Computed values

bare Ru(0001) versus bare amorphous Al2O3, initial uptake of bis(ethylcyclopentadienyl)ruthenium after the inhibitor (dimethylamino)trimethylsilane (100 Pa; a layer with a one-molecule gap in each cell wherever it stays, which leaves bare Al2O3 with none), under 10 Pa of precursor | transition-state theory on rev-vdW-DF2//r2SCAN+rVV10 (no better than guessing on published processes) (remark: this method missed its lab check on sticking probabilities; first steps on ideal surfaces, not a film's selectivity; one patch of a glass that a learned potential made; the limits are for a further step that takes 1 s or no time; this approach missed its lab check on selectivity; uptake on Ru(0001) may be too high; uptake on bare Al2O3 may be too high) | lower limit of log10 of the uptake rate on Ru(0001) over that on bare Al2O3 (150 °C) 0.0 | lower limit of log10 of the uptake rate on Ru(0001) over that on bare Al2O3 (250 °C) 12.1 | lower limit of log10 of the uptake rate on Ru(0001) over that on bare Al2O3 (350 °C) 10.9 | upper limit of log10 of the uptake rate on Ru(0001) over that on bare Al2O3 (150 °C) 21.8 | upper limit of log10 of the uptake rate on Ru(0001) over that on bare Al2O3 (250 °C) 21.0 | upper limit of log10 of the uptake rate on Ru(0001) over that on bare Al2O3 (350 °C) 20.5